1. tetragonal SrHg2In2 (I4/mmm), r2SCAN structure: HSE06 + Boltzmann transport with a constant mean free path (remark: the same calculation in r2SCAN missed its lab check) apparent carrier concentration from the magnitude of the mean Hall coefficient at 295 K 3.13 ×10²² cm⁻³, μ_Hall/ℓ (T = 295 K, MFP ℓ in nm) 1.38 cm²/Vs
2. hexagonal LaRu3Si2 (P6/mmm), r2SCAN structure: LAK + Boltzmann transport with a constant mean free path (remark: the same calculation in r2SCAN missed its lab check; the mean Hall coefficient's sign depends on the scattering that is assumed; so anisotropic that a polycrystal's value can lie far from the mean) apparent carrier concentration from the magnitude of the mean Hall coefficient at 295 K 1.29 ×10²² cm⁻³, μ_Hall/ℓ (T = 295 K, MFP ℓ in nm) 1.32 cm²/Vs
3. MnP-type IrSi (Pnma), r2SCAN structure, axes b < a < c: r2SCAN + Boltzmann transport with a constant mean free path (remark: this method missed its lab check; the lattice has imaginary phonons at 295 K in one or more functionals; so anisotropic that a polycrystal's value can lie far from the mean) apparent carrier concentration from the magnitude of the mean Hall coefficient at 295 K 1.13 ×10²² cm⁻³, μ_Hall/ℓ (T = 295 K, MFP ℓ in nm) 3.25 cm²/Vs
4. InMo6S8 Chevrel phase, r2SCAN structure: HSE06 + Boltzmann transport with a constant mean free path (remark: the same calculation in r2SCAN missed its lab check; the mean Hall coefficient's sign depends on the scattering that is assumed) apparent carrier concentration from the magnitude of the mean Hall coefficient at 295 K 0.867 ×10²² cm⁻³, μ_Hall/ℓ (T = 295 K, MFP ℓ in nm) 1.62 cm²/Vs
5. monoclinic Bi9I2 (P21/m), r2SCAN structure, axes b < a < c: r2SCAN+SOC + Boltzmann transport with a constant mean free path (remark: the same calculation in r2SCAN missed its lab check; without dispersion, so weakly bound layers or chains may lie too far apart; the mean Hall coefficient's sign depends on the scattering that is assumed; so anisotropic that a polycrystal's value can lie far from the mean) apparent carrier concentration from the magnitude of the mean Hall coefficient at 295 K 0.212 ×10²² cm⁻³, μ_Hall/ℓ (T = 295 K, MFP ℓ in nm) 4.66 cm²/Vs
6. CaPdSn2 (Cmcm), r2SCAN structure, axes a < c < b: PBEsol + Boltzmann transport with a constant mean free path (remark: the same calculation in r2SCAN missed its lab check) apparent carrier concentration from the magnitude of the mean Hall coefficient at 295 K 3.68 ×10²² cm⁻³, μ_Hall/ℓ (T = 295 K, MFP ℓ in nm) 0.999 cm²/Vs
7. LaPdIn2 (Cmcm), r2SCAN structure, axes a < c < b: HSE06 + Boltzmann transport with a constant mean free path (remark: the same calculation in r2SCAN missed its lab check) apparent carrier concentration from the magnitude of the mean Hall coefficient at 295 K 3.28 ×10²² cm⁻³, μ_Hall/ℓ (T = 295 K, MFP ℓ in nm) 1.07 cm²/Vs
8. orthorhombic Sr2Bi3 (Pnna), r2SCAN structure, axes c < b < a: LAK + Boltzmann transport with a constant mean free path (remark: the same calculation in r2SCAN missed its lab check; without dispersion, so weakly bound layers or chains may lie too far apart; so anisotropic that a polycrystal's value can lie far from the mean) apparent carrier concentration from the magnitude of the mean Hall coefficient at 295 K 0.930 ×10²² cm⁻³, μ_Hall/ℓ (T = 295 K, MFP ℓ in nm) 1.61 cm²/Vs
9. SrRu2Ge2 (I4/mmm), r2SCAN structure: r2SCAN+SOC + Boltzmann transport with a constant mean free path (remark: the same calculation in r2SCAN missed its lab check; the mean Hall coefficient's sign depends on the scattering that is assumed) apparent carrier concentration from the magnitude of the mean Hall coefficient at 295 K 1.38 ×10²² cm⁻³, μ_Hall/ℓ (T = 295 K, MFP ℓ in nm) 1.74 cm²/Vs
10. Cd3In (Pm-3m), r2SCAN structure: r2SCAN+SOC + Boltzmann transport with a constant mean free path (remark: the same calculation in r2SCAN missed its lab check; the lattice has imaginary phonons at 295 K in one or more functionals) apparent carrier concentration from the magnitude of the mean Hall coefficient at 295 K 30.3 ×10²² cm⁻³, μ_Hall/ℓ (T = 295 K, MFP ℓ in nm) 0.238 cm²/Vs
11. tetragonal Li2AgSn2 (I41/amd), r2SCAN structure: PBEsol + Boltzmann transport with a constant mean free path (remark: the same calculation in r2SCAN missed its lab check) apparent carrier concentration from the magnitude of the mean Hall coefficient at 295 K 0.878 ×10²² cm⁻³, μ_Hall/ℓ (T = 295 K, MFP ℓ in nm) 3.27 cm²/Vs
12. Pu2C3-type Y2C3, r2SCAN structure: LAK + Boltzmann transport with a constant mean free path (remark: the same calculation in r2SCAN missed its lab check) apparent carrier concentration from the magnitude of the mean Hall coefficient at 295 K 0.410 ×10²² cm⁻³, μ_Hall/ℓ (T = 295 K, MFP ℓ in nm) 2.52 cm²/Vs